| Formula | Symmetry | Theory | Result |
|---|---|---|---|
| orthorhombic InNb2Ta | Cmmm, no. 65 | r²SCAN | rigidity modulus 49.8 GPa; elastic modulus (E) 135 GPa; ν 0.36; density ρ 10.6 g cm⁻³; bulk modulus B 157 GPa; universal anisotropic index 1.0 |
| tetragonal MoTi4Se4 | I4/m, no. 87 | r²SCAN | CIELAB lightness L* 77; a* coordinate in CIELAB color space -1; b* value 8; chroma C* 8 |
| orthorhombic Rh5Mg6 | Immm, no. 71 | r²SCAN | ε2^inter(0.5 eV) 67; ε2^inter(0.75 eV) 42; ε2^inter(1 eV) 29; ε2^inter(1.25 eV) 24; ε2^inter(1.5 eV) 18; ε2^inter(2 eV) 15 |
| double perovskite TaHoEu2O6 | - | r2SCAN shifted to the HSE06 gap | index of refraction for 589 nm light polarized perpendicular to the bc-plane 2.64; c-axis refractive index at 589 nm 2.81; index of refraction for b-polarized light (589 nm) 2.87 |
| orthorhombic Zn9Cu2Mg3 | Immm, no. 71 | r²SCAN | copper electric field gradient (Vzz) 2.56 ×10²¹ V/m²; EFG asymmetry parameter η at the Cu site 0.35; Cu quadrupolar coupling constant CQ (absolute value) 13.6 MHz; highest NQR transition frequency for Cu 6.94 MHz |
| Cs2InF6 | P63mc | r²SCAN | net magnetization 0.11 μB/atom |
| tetragonal Ga4ZnPd3Ca2 | P-4m2, no. 115 | r²SCAN | mean Ca Bader volume 14.2 Å^3; mean Pd Bader volume 23.9 Å^3; mean Zn Bader volume 17.5 Å^3; mean Ga Bader volume 17.9 Å^3 |
| LiSrAlF6 | P-31c | r²SCAN | Sr quadrupolar coupling constant CQ (absolute value) 32.6 MHz; highest NQR transition frequency for Sr 5.43 MHz; aluminum electric field gradient (Vzz) 0.008 ×10²¹ V/m²; EFG asymmetry parameter η at the Al site 0.00; Al quadrupolar coupling constant CQ (absolute value) 0.028 MHz; highest NQR transition frequency for Al 0.008 MHz |
| monoclinic WNa3F8 | C2/c, no. 15 | r2SCAN+U shifted to the HSE06 gap | direct absorption onset at α = 1 μm⁻¹ 6.69 eV; computed onset energy in excess of the band gap Eg 3.29 eV; direct absorption onset at α = 10 μm⁻¹ 7.74 eV; α_direct at λ = 589 nm 0.00 per μm; ideal solar cell efficiency η (thickness L = 0.5 μm, direct absorption) 0.0 % |
| monoclinic SnPd8Sb2 | C2/m, no. 12 | r²SCAN | bulk resistivity times mean free path along the axis where the product is largest 18.3 ×10⁻¹⁶ Ω m² |
| monoclinic Cu2Rb2CsCl6 | C2/m, no. 12 | r2SCAN+rVV10 | net magnetization 0.09 μB/atom |
| Ga2GeTe4 | I-4 | r2SCAN+rVV10 shifted to the HSE06 gap | long-wavelength limit of the optical refractive index n∞ 3.35; ε_inf 11.2; 589 nm refractive index 3.21; Δn(λ → ∞) 0.304; birefringence Δn at 589 nm 0.275; direct absorption onset at α = 1 μm⁻¹ 1.62 eV |